| compound | symmetry | system | theory | remark | result |
|---|---|---|---|---|---|
| a-Si₂N₂O surface (1.7 NH₂ nm⁻², 3.4 OH nm⁻², 3.4 NH nm⁻²) | - | band of the bend of OH bonded to Si (the highest in wavenumber of 3 such; 2 modes per cell), 1.2 nm² cell | DFT-PBEsol | such values missed their lab check in r2SCAN+rVV10; one small patch, and a learned potential made the glass | intensity-weighted mean harmonic frequency 1025 cm^-1 |
| cubic Y2O3 | Ia-3 | Si on Y's site, charge -1, C1 symmetry, local vibrational mode: the 2nd highest of 3, mainly a stretch of O-Si | HSE06 at r2SCAN's lattice | its lab check passed, but had no case like this | mode frequency (harmonic) 765 cm^-1 |
| α-cristobalite SiO2(101) with 4.9 NH2 per nm² | - | gain peak (mostly the N-C stretch of CH2 bonded to C and N) in the infrared difference spectrum (after less before, reacting groups only, field normal to the surface, 20 cm-1 line width) of the step N-H* + Hf(NEtMe)4 → N-Hf(NEtMe)3* + HNEtMe, 1.6 nm² cell | r2SCAN+rVV10 | such values missed their lab check in r2SCAN+rVV10; one of several forms of this termination; the product may have lower forms | harmonic normal-mode frequency 1169 cm^-1 |
| β-trisilicon tetranitride | - | hydrogen-titanium pair (Hᵢ–Ti_Si), charge -2, Cs symmetry, local vibrational mode: the 2nd highest of 7 | DFT-r2SCAN | - | mode frequency (harmonic) 1624 cm^-1; harmonic mode frequency ω (84-site supercell, Brillouin zone sampled at one point) 1627 cm^-1 |
| otherwise hydrogen-terminated Si(111) surface | - | band of the symmetric Ge-H stretch of GeH3 bonded to Si (one mode per cell) at the reacting site after the step GeH4(g) → GeH3* + H* (at two neighbouring top atoms (bare Si and bare Si)), 1.2 nm² cell | r2SCAN+rVV10 | the product may have lower forms | harmonic normal-mode frequency 2121 cm^-1; anharmonic vibrational frequency in the Morse approximation 2044 cm^-1; ω_harm (D in place of H) 1504 cm^-1 |
| hydroxylated α-Al₂O₃(0001) slab bearing 15.3 bridging OH per square nanometer of surface | - | band of the O-H stretch of hydrogen-bonded OH bonded to two Al (the higher in wavenumber of 2 such; one mode per cell) at the reacting site after the step O-H* + MoCl5 → O-MoCl4* + HCl, 1.4 nm² cell | rev-vdW-DF2 | such values missed their lab check in r2SCAN+rVV10; the product may have lower forms | harmonic normal-mode frequency 3467 cm^-1 |
| H-covered Ge(001)-2×1, with its top layer of Si | - | band of the bend of SiH bonded to two Ge (mixed with the bend of H bonded to two Si; the lower in wavenumber of 2 such; one mode per cell) at the reacting site after the step H* + H* → H2(g) (with both atoms from the first of two neighbouring top atoms that aren't dimerised (SiH-H and SiH-H); each site atom also has an outer H), 2.6 nm² cell | DFT-PBEsol | the product may have lower forms | harmonic normal-mode frequency 385 cm^-1 |
| gaseous V(OH) | - | name: hydroxovanadium | ωB97X-D3(BJ) | - | harmonic wave number ν̃ of vibration 1 of 3 in order of increasing energy 539 cm^-1; harmonic wave number ν̃ of vibration 2 of 3 in order of increasing energy 692 cm^-1; harmonic wave number ν̃ of vibration 3 of 3 in order of increasing energy 3893 cm^-1 |
| m-hafnium(IV) oxide | - | vacancy-silicon pair (V_Hf–Si_Hf), charge -4, C1 symmetry, local vibrational mode: the highest of 3 | PBEsol at r2SCAN's lattice | its lab check passed, but had no case like this | mode frequency (harmonic) 1081 cm^-1 |
| 4H-SiC | P63mc | C on Si's site next to a vacancy of Si, 4H polytype, charge -1, Cs symmetry, local vibrational mode: the highest of 3, mostly of atoms other than the defect's C, in a phonon gap | HSE06 at r2SCAN's lattice | its lab check passed, but had no case like this; the ground state's spin is unsure | mode frequency (harmonic) 723 cm^-1 |
| bare Mo(110) surface | - | band of the rock of CH2 bonded to C and S (mixed with the rock of CH3 bonded to C; one mode per cell) at the reacting site after the step EtSH → SEt* + H* (EtSH dissociates at a bond to H), 1.1 nm² cell | DFT-PBEsol | such values missed their lab check in r2SCAN+rVV10; the product may have lower forms | harmonic normal-mode frequency 728 cm^-1 |
| AlN(0001) covered by 3/4 ML NH₂ + 1/4 ML NH₃ at Al atop sites | - | band of the umbrella of NH3 bonded to Al (3 modes per cell), 1.0 nm² cell | rev-vdW-DF2 | the slab has an unscreened polarization field | intensity-weighted mean harmonic frequency 1243 cm^-1 |